Simulation summary

formula	system	theory	remark	result
otherwise H-terminated 4H-SiC(0001) with bilayer steps	reaction H(g) + CH3* → CH4(g) (abstraction by a radical) at a surface C atom at a step's edge, H* on an C next to the site, 2.62 nm² cell	transition-state theory on ωB97M-V//r2SCAN+rVV10	r2SCAN+rVV10 missed its lab check on barriers	log10 of the reaction rate per free site in s⁻¹ from the gas at 1 Torr and 1100 °C 0.9; log10 of the reaction rate per free site in s⁻¹ from the gas at 1 Torr and 1350 °C 1.6; log10 of the reaction rate per free site in s⁻¹ from the gas at 1 Torr and 1600 °C 2.1
NH$_{2}$/NH-terminated β-Si$_{3}$N$_{4}$(10$\bar{1}$0) (4.5 NH$_{2}$/nm², 4.5 NH/nm²)	etch step (*N)3Si(OH) + H2O(g) → (*N)2Si(OH)2 + *NH (H2O breaking the Si-N back bond, with a neighbouring group of the surface as the proton's relay), cell area 1.32 nm²	transition-state theory on RPBE//r2SCAN+rVV10	r2SCAN+rVV10 missed its lab check on barriers	log10 of the reaction rate per free site in s⁻¹ from the gas phase at 1 Torr and 25 °C -41.4; log10 of the reaction rate per free site in s⁻¹ from the gas phase at 1 Torr and 250 °C -23.0; log10 of the reaction rate per free site in s⁻¹ from the gas phase at 1 Torr and 600 °C -13.1; log10 k (k in s⁻¹, reaction from the adsorbed state, 25 °C) -33.6
surface site with coordination number 5 on α-AlF$_{3}$(01$\bar{1}$2)	ligand transfer F* + SiHCl(CH3)2 → H* + SiFCl(CH3)2, which hands H to a top Al atom (originally bonded to 5 F), 1.92 nm² supercell	transition-state theory on RPBE//r2SCAN+rVV10	r2SCAN+rVV10 missed its lab check on barriers; a lower path may exist	log10 of the reaction rate per free site (s⁻¹) from the gas at 1 Torr and 150 °C -28.3; log10 of the reaction rate per free site (s⁻¹) from the gas at 1 Torr and 250 °C -23.0; log10 of the reaction rate per free site (s⁻¹) from the gas at 1 Torr and 350 °C -19.3
SiO$_{2}$(101) surface (α-cristobalite) bearing 4.9 OH/nm² as single silanols	reaction O-Fe(C5H5)* + H2 → O-FeH* + CpH (co-reactant's ligand exchange; following O-H* + FeCp2 → O-Fe(C5H5)* + CpH; the grafted Fe is bonded to one O and one OH of the surface), 1.63 nm² supercell	transition-state theory on r2SCAN+rVV10	this method missed its lab check on barriers; the products lie above the transition state	log10 of the reaction rate per free site in s⁻¹ from the gas at 1 Torr and 100 °C -10.2; log10 of the reaction rate per free site in s⁻¹ from the gas at 1 Torr and 200 °C -7.3; log10 of the reaction rate per free site in s⁻¹ from the gas at 1 Torr and 300 °C -5.4; log10 of the reaction rate per free site in s⁻¹ from the gas at 1 Torr and 400 °C -4.0
clean rutile-type GeO$_{2}$(110)	etch step Br2(g) → Br (on 1 Ge) + Br (on 1 O) (Br2 breaking its Br-Br bond), cell area 1.07 nm²	transition-state theory on rev-vdW-DF2//r2SCAN+rVV10	not checked against measurements; may be too low, as electrons may enter the slab's coarsely sampled conduction band; sensitive to the slab's thickness	log10 of the reaction rate per free site in s⁻¹ from the gas phase at 1 Torr and 250 °C -2.4; log10 of the reaction rate per free site in s⁻¹ from the gas phase at 1 Torr and 600 °C -0.7; log10 k (k in s⁻¹, reaction from the adsorbed state, 25 °C) -5.9; log10 k (k in s⁻¹, reaction from the adsorbed state, 250 °C) 1.8; log10 k (k in s⁻¹, reaction from the adsorbed state, 600 °C) 5.9
hydroxylated α-Al2O3(0001), with 15.3 bridging OH per nm²	reaction O-BCl2* + H2O → O-BCl(OH)* + HCl (co-reactant's ligand exchange; following O-H* + BCl3 → O-BCl2* + HCl; the grafted B is bonded to one O of the surface), 1.37 nm² cell	transition-state theory on rev-vdW-DF2//r2SCAN+rVV10	r2SCAN+rVV10 missed its lab check on barriers; a lower path may exist	log10 of the reaction rate per free site (s⁻¹) from the gas phase at 1 Torr and 100 °C 3.8; log10 of the reaction rate per free site (s⁻¹) from the gas phase at 1 Torr and 200 °C 3.2; log10 of the reaction rate per free site (s⁻¹) from the gas phase at 1 Torr and 300 °C 2.8; log10 of the reaction rate per free site (s⁻¹) from the gas phase at 1 Torr and 400 °C 2.5; base-10 logarithm of the forward reaction rate constant (s⁻¹) from the adsorbed complex at 100 °C 6.1; base-10 logarithm of the forward reaction rate constant (s⁻¹) from the adsorbed complex at 200 °C 7.1
clean GaSb(110)	reaction H2O(g) → OH* + H* (dissociative adsorption; OH goes to the Ga atom and H to the Sb atom) at two bonded surface atoms (bare Ga and bare Sb), 1.58 nm² cell	transition-state theory on HSE06-D3(BJ)//r2SCAN+rVV10	r2SCAN+rVV10 missed its lab check on barriers	log10 of the reaction rate per free site in s⁻¹ from the gas at 1 Torr and 400 °C -3.0; log10 of the reaction rate per free site in s⁻¹ from the gas at 1 Torr and 550 °C -1.9; log10 of the reaction rate per free site in s⁻¹ from the gas at 1 Torr and 700 °C -1.1; log10 of the surface reaction rate constant in s⁻¹, starting from the adsorbed state, at 400 °C 1.9; log10 of the surface reaction rate constant in s⁻¹, starting from the adsorbed state, at 550 °C 3.9; log10 of the surface reaction rate constant in s⁻¹, starting from the adsorbed state, at 700 °C 5.4
hydrogen-passivated Si(100)-2×1 surface with one hydrogen atom on each dimer atom	etch step H2O2(g) → H2O (near the surface, with no covalent bond to it) + O (on the site's neighbour Si and a further Si), with the surface's Si-Si and P-Si parted (the first reaction of H2O2 near the Si-Si back bond of (*Si)2(*SiH)SiH; doped with P; P in place of a subsurface Si, two bonds from the site), cell area 1.18 nm²	transition-state theory on HSE06-D3(BJ)//r2SCAN+rVV10	r2SCAN+rVV10 missed its lab check on barriers; a state is metallic, and so sensitive to the k-mesh; another bond may react more easily; for very heavy doping, and the dopant's effect is uncertain by about 0.1 eV; its electronic state is in doubt	log10 of the reaction rate per free site in s⁻¹ from the gas phase at 1 Torr and 25 °C -0.7; log10 of the reaction rate per free site in s⁻¹ from the gas phase at 1 Torr and 250 °C 1.2; log10 of the reaction rate per free site in s⁻¹ from the gas phase at 1 Torr and 600 °C 2.4; log10 k (k in s⁻¹, reaction from the adsorbed state, 25 °C) 5.6; log10 k (k in s⁻¹, reaction from the adsorbed state, 250 °C) 9.1; log10 k (k in s⁻¹, reaction from the adsorbed state, 600 °C) 11.0
hydroxylated (110) face of rutile SnO$_{2}$ with 4.7 terminal OH and 4.7 bridging OH per nm²	reaction OH* + H2O2 → OOH* + H2O (surface group's replacement), 1.29 nm² supercell	transition-state theory on r2SCAN+rVV10	not checked against measurements; a lower path may exist; sensitive to the slab's thickness	log10 of the reaction rate per free site in s⁻¹ from the gas at 1 Torr and 100 °C -4.5; log10 of the reaction rate per free site in s⁻¹ from the gas at 1 Torr and 200 °C -3.3; log10 of the reaction rate per free site in s⁻¹ from the gas at 1 Torr and 300 °C -2.5; log10 of the reaction rate per free site in s⁻¹ from the gas at 1 Torr and 400 °C -2.0; log10 of the surface reaction rate constant in s⁻¹, starting from the adsorbed state, at 100 °C -1.2; log10 of the surface reaction rate constant in s⁻¹, starting from the adsorbed state, at 200 °C 1.6
amorphous form of HfOF$_{2}$	ligand transfer F* + AlCl(CH3)2 → Cl* + AlF(CH3)2, which hands Cl to a top Hf atom (originally bonded to 6 F), 1.39 nm² supercell	transition-state theory on RPBE//r2SCAN+rVV10	r2SCAN+rVV10 missed its lab check on barriers; a lower path may exist; one site of one small amorphous model; the barrier may be largely the molecule's release from another site; this method's largest rise lies between other states	log10 of the reaction rate per free site (s⁻¹) from the gas at 1 Torr and 350 °C -3.5; log10 of the surface reaction rate constant in s⁻¹ at 150 °C, from the adsorbed state 4.2; log10 of the surface reaction rate constant in s⁻¹ at 250 °C, from the adsorbed state 5.6; log10 of the surface reaction rate constant in s⁻¹ at 350 °C, from the adsorbed state 6.6
H-passivated Ge(100)-(2×1), each dimer atom bonded to one H	reaction Ge-H* + ZrCl4 → Ge-ZrCl3* + HCl (ligand exchange on a hydrogen-ended surface), 1.28 nm² supercell	transition-state theory on RPBE//r2SCAN+rVV10	not checked against measurements	log10 of the reaction rate per free site in s⁻¹ from the gas at 1 Torr and 100 °C -23.8; log10 of the reaction rate per free site in s⁻¹ from the gas at 1 Torr and 200 °C -18.4; log10 of the reaction rate per free site in s⁻¹ from the gas at 1 Torr and 300 °C -14.8; log10 of the reaction rate per free site in s⁻¹ from the gas at 1 Torr and 400 °C -12.3
OH-covered a-InGaZnO$_{4}$ with 6.9 OH nm⁻²	reaction O-Hf(C5H5)(NMe2)2* + H2O → O-Hf(C5H5)(NMe2)(OH)* + HNMe2 (co-reactant's ligand exchange; following O-H* + HfCp(NMe2)3 → O-Hf(C5H5)(NMe2)2* + HNMe2; the grafted Hf is bonded to two O of the surface), 1.16 nm² supercell	transition-state theory on RPBE//r2SCAN+rVV10	r2SCAN+rVV10 missed its lab check on barriers; a higher saddle may lie on the way; a lower path may exist; one patch of a glass that a learned potential made; the saddle may be that of another motion	log10 of the reaction rate per free site in s⁻¹ from the gas at 1 Torr and 100 °C 0.9; log10 of the reaction rate per free site in s⁻¹ from the gas at 1 Torr and 200 °C 1.4; log10 of the reaction rate per free site in s⁻¹ from the gas at 1 Torr and 300 °C 1.7; log10 of the reaction rate per free site in s⁻¹ from the gas at 1 Torr and 400 °C 1.9; log10 of the surface reaction rate constant in s⁻¹, starting from the adsorbed state, at 100 °C 9.1; log10 of the surface reaction rate constant in s⁻¹, starting from the adsorbed state, at 200 °C 10.1
H-terminated diamond(111) with a single H on every uppermost C atom	etch step (*C)3CH + HF(g) → (*C)2CHF + *CH (HF breaking the C-C back bond), cell area 0.88 nm²	transition-state theory on HSE06-D3(BJ)//r2SCAN+rVV10 with a ωB97M-V cluster correction	r2SCAN+rVV10 missed its lab check on barriers	log10 of the reaction rate per free site in s⁻¹ from the gas phase at 1 Torr and 25 °C -94.7; log10 of the reaction rate per free site in s⁻¹ from the gas phase at 1 Torr and 250 °C -52.9; log10 of the reaction rate per free site in s⁻¹ from the gas phase at 1 Torr and 600 °C -30.6; log10 k (k in s⁻¹, reaction from the adsorbed state, 25 °C) -88.3
InAs(110) (clean surface)	etch step CHF3(g) → CHF2 (on 1 As) + F (on 1 In) (CHF3 breaking its C-F bond), cell area 1.57 nm²	transition-state theory on RPBE//r2SCAN+rVV10	not checked against measurements	log10 of the reaction rate per free site in s⁻¹ from the gas phase at 1 Torr and 25 °C -26.0; log10 of the reaction rate per free site in s⁻¹ from the gas phase at 1 Torr and 250 °C -14.1; log10 of the reaction rate per free site in s⁻¹ from the gas phase at 1 Torr and 600 °C -7.5
GaAs (111)B (clean, 2x2 reconstruction)	reaction Zn(C2H5)2(g) → ZnC2H5* + C2H5* (dissociative adsorption) at two atoms of one trimer (bare As and bare As), 1.66 nm² supercell	transition-state theory on rev-vdW-DF2//r2SCAN+rVV10	r2SCAN+rVV10 missed its lab check on barriers	log10 of the reaction rate per free site in s⁻¹ from the gas at 1 Torr and 400 °C -2.7; log10 of the reaction rate per free site in s⁻¹ from the gas at 1 Torr and 550 °C -2.1; log10 of the reaction rate per free site in s⁻¹ from the gas at 1 Torr and 700 °C -1.7; log10 of the surface reaction rate constant in s⁻¹, starting from the adsorbed state, at 400 °C 7.1; log10 of the surface reaction rate constant in s⁻¹, starting from the adsorbed state, at 550 °C 8.0; log10 of the surface reaction rate constant in s⁻¹, starting from the adsorbed state, at 700 °C 8.7
bare InP(111)A(2×2) slab	reaction H2O(g) → OH* + H* (dissociative adsorption; OH goes to the In atom and H to the P atom) at two bonded surface atoms (bare In and bare P), 1.80 nm² supercell	transition-state theory on RPBE//r2SCAN+rVV10	r2SCAN+rVV10 missed its lab check on barriers	log10 of the reaction rate per free site in s⁻¹ from the gas at 1 Torr and 400 °C -3.7; log10 of the reaction rate per free site in s⁻¹ from the gas at 1 Torr and 550 °C -2.5; log10 of the reaction rate per free site in s⁻¹ from the gas at 1 Torr and 700 °C -1.6
bare InSb(110) surface	reaction Sb(CH3)3(g) → Sb(CH3)2* + CH3* (dissociative adsorption; Sb(CH3)2 goes to the Sb atom and CH3 to the In atom) at two bonded surface atoms (bare In and bare Sb), 1.80 nm² supercell	transition-state theory on RPBE//r2SCAN+rVV10	r2SCAN+rVV10 missed its lab check on barriers	log10 of the reaction rate per free site in s⁻¹ from the gas at 1 Torr and 300 °C -15.4; log10 of the reaction rate per free site in s⁻¹ from the gas at 1 Torr and 400 °C -13.0; log10 of the reaction rate per free site in s⁻¹ from the gas at 1 Torr and 500 °C -11.2
clean GaN(0001) surface with gallium adatoms in a (2×2) arrangement	reaction SiH2Cl2(g) → SiH2Cl* + Cl* (dissociative adsorption; SiH2Cl goes to the Ga adatom and Cl to the Ga rest atom) at an adatom and the nearest rest atom (bare Ga and bare Ga), 1.05 nm² supercell	transition-state theory on r2SCAN+rVV10	this method missed its lab check on barriers	log10 of the reaction rate per free site in s⁻¹ from the gas at 1 Torr and 700 °C 3.8; log10 of the reaction rate per free site in s⁻¹ from the gas at 1 Torr and 900 °C 3.4; log10 of the reaction rate per free site in s⁻¹ from the gas at 1 Torr and 1100 °C 3.2; log10 of the surface reaction rate constant in s⁻¹, starting from the adsorbed state, at 700 °C 11.9; log10 of the surface reaction rate constant in s⁻¹, starting from the adsorbed state, at 900 °C 12.0; log10 of the surface reaction rate constant in s⁻¹, starting from the adsorbed state, at 1100 °C 12.0
unpassivated GaP(110) surface	etch step CH3Cl(g) → CH3 (on 1 P) + Cl (on 1 Ga) (CH3Cl breaking its C-Cl bond), 1.25 nm² supercell	transition-state theory on rev-vdW-DF2//r2SCAN+rVV10	not checked against measurements	log10 of the reaction rate per free site (s⁻¹) from the gas at 1 Torr and 25 °C -1.7; log10 of the reaction rate per free site (s⁻¹) from the gas at 1 Torr and 250 °C -0.2; log10 of the reaction rate per free site (s⁻¹) from the gas at 1 Torr and 600 °C 0.8; log10 of the surface reaction rate constant in s⁻¹ at 25 °C, from the adsorbed state 1.2; log10 of the surface reaction rate constant in s⁻¹ at 250 °C, from the adsorbed state 5.8; log10 of the surface reaction rate constant in s⁻¹ at 600 °C, from the adsorbed state 8.3
m-ZrO$_{2}$($\bar{1}$11) fluorinated to 18.0 F per nm²	ligand transfer F* + BCl3 → Cl* + BFCl2, which hands Cl to a top Zr atom (originally bonded to 5 F and 3 O; already with 1 Cl in place of as many F), 1.33 nm² supercell	transition-state theory on r2SCAN+rVV10	this method missed its lab check on barriers; a lower path may exist; a surface atom is also pulled from its site; the starting surface has a lower form; the surface is metastable, as it has a lower form	log10 of the reaction rate per free site (s⁻¹) from the gas at 1 Torr and 150 °C -6.0; log10 of the reaction rate per free site (s⁻¹) from the gas at 1 Torr and 250 °C -4.7; log10 of the reaction rate per free site (s⁻¹) from the gas at 1 Torr and 350 °C -3.8; log10 of the surface reaction rate constant in s⁻¹ at 150 °C, from the adsorbed state 0.2; log10 of the surface reaction rate constant in s⁻¹ at 250 °C, from the adsorbed state 2.3; log10 of the surface reaction rate constant in s⁻¹ at 350 °C, from the adsorbed state 3.7
bare AlSb(110) surface	reaction H2S(g) → SH* + H* (dissociative adsorption; SH goes to the Al atom and H to the Sb atom) at two bonded surface atoms (bare Al and bare Sb), 1.61 nm² supercell	transition-state theory on rev-vdW-DF2//r2SCAN+rVV10	r2SCAN+rVV10 missed its lab check on barriers	log10 of the reaction rate per free site in s⁻¹ from the gas at 1 Torr and 400 °C 3.1; log10 of the reaction rate per free site in s⁻¹ from the gas at 1 Torr and 550 °C 3.1; log10 of the reaction rate per free site in s⁻¹ from the gas at 1 Torr and 700 °C 3.0; log10 of the surface reaction rate constant in s⁻¹, starting from the adsorbed state, at 400 °C 7.7; log10 of the surface reaction rate constant in s⁻¹, starting from the adsorbed state, at 550 °C 8.7; log10 of the surface reaction rate constant in s⁻¹, starting from the adsorbed state, at 700 °C 9.4
amorphous form of HfF$_{4}$	ligand transfer F* + HCOOH → HCOO* + HF, which hands HCOO to a top Hf atom (originally bonded to 6 F), 1.39 nm² supercell	transition-state theory on RPBE//r2SCAN+rVV10	r2SCAN+rVV10 missed its lab check on barriers; a lower path may exist; one site of one small amorphous model	log10 of the reaction rate per free site (s⁻¹) from the gas at 1 Torr and 350 °C -9.2; log10 of the surface reaction rate constant in s⁻¹ at 150 °C, from the adsorbed state -7.9; log10 of the surface reaction rate constant in s⁻¹ at 250 °C, from the adsorbed state -3.9; log10 of the surface reaction rate constant in s⁻¹ at 350 °C, from the adsorbed state -1.2
bare monoclinic WO3(001)	ligand transfer O* + SO2Cl2 → O-SO2Cl* + Cl*, which hands Cl to a top W atom (originally bonded to 5 O), 1.08 nm² cell	transition-state theory on rev-vdW-DF2//r2SCAN+rVV10	not checked against measurements	log10 of the reaction rate per free site (s⁻¹) from the gas at 1 Torr and 150 °C -13.6; log10 of the reaction rate per free site (s⁻¹) from the gas at 1 Torr and 250 °C -10.9; log10 of the reaction rate per free site (s⁻¹) from the gas at 1 Torr and 350 °C -9.1; log10 of the surface reaction rate constant in s⁻¹ at 150 °C, from the adsorbed state -8.0; log10 of the surface reaction rate constant in s⁻¹ at 250 °C, from the adsorbed state -4.1; log10 of the surface reaction rate constant in s⁻¹ at 350 °C, from the adsorbed state -1.4